Simulation summary

Formula; Space group; Theory; Result
CsAuICl2; I4/mmm; r2SCAN+rVV10; volume 34.1 Å³ per atom
LiF·2H2O; No. 33; evGW0; computed band gap 11.37 eV
potassium gold tin oxide (K3AuSn2O3); No. 164; vdW-DF3-opt2; net magnetic moment 0.00 μB per atom
K2CrO3; Cmcm; HSE06 hybrid DFT; computed least direct gap 3.14 eV
CoICl; No. 33; r2SCAN+rVV10; volume 29.9 Å³ per atom
titanium zinc antimonide (Ti5ZnSb2); No. 140; r2SCAN meta-GGA; "density 6.48 g/cm³; energy above competing phases -26 meV/atom; cohesive energy 4.25 eV/atom; states at Fermi level 0.69 per eV per atom"
lutetium mercury fluoride (Lu2HgF8); No. 12; HSE06 hybrid DFT; net magnetic moment 0.00 μB per atom
CoMoO(PO4); No. 62; r2SCAN+U; volume 11.8 Å³ per atom